Calculations on MgZrZn (P4/nmm) (+3.6% biaxial strain in the (001) plane, other dimensions held) with GGA-PBEsol yield a computed band gap of 0.00 eV.

Calculations on In<sub>5</sub>CuS<sub>4</sub>Se<sub>4</sub> (P-42m, #111) with GGA-PBEsol yield a computed band gap of 0.22 eV. In the lab, In5CuS4Se4 (phase not stated) shows a band gap of 1.3 eV (film, spray-pyrolysed).

With HSE12, we obtain for OsScLa (P4/nmm, #129) a computed band gap of 0.00 eV.

Calculations on MgHfSiO5 (Cc) with HSE yield a computed band gap of 6.17 eV.

With HISS, we obtain for PbAg<sub>2</sub>SeTe<sub>2</sub> (Cmc2<sub>1</sub>, #36) (remark: doubtful) a computed band gap of 0.29 eV.

Calculations on Zr2Sn2PtS10 (P-3m1) with rVV10 yield a computed band gap of 0.57 eV.

With PBEsol+DMFT, we obtain for Al<sub>4</sub>TaTi (Amm2, #38) a computed band gap of 0.00 eV.

Calculations on HgNa<sub>2</sub>Cs<sub>2</sub>P<sub>2</sub> (R-3m, #166) with DD-PBE0 yield a computed band gap of 1.90 eV.

Calculations on YGe3 (Cmcm) (-2% uniaxial strain along [010]) with HSE yield a computed band gap of 0.00 eV.

With GGA-PBEsol, we obtain for CuSrH<sub>3</sub> (Cmc2<sub>1</sub>, #36) (at 2.5 GPa) a computed band gap of 1.01 eV.

Calculations on YbCs<sub>2</sub>Cl<sub>4</sub> (I4/mmm, #139) with HSE yield a computed band gap of 2.77 eV.

Calculations on Sc4As3Se (Pm-3m) with optB88-vdW yield a computed band gap of 0.00 eV.